Simulation summary

Within SevenNet-l3i5 (machine-learned potential), a fergusonite LuTaO4(010) slab in C2/c, monoclinic (film 10.9 angstroms in thickness) is found to have a surface energy σ of 1.3 J/m^2.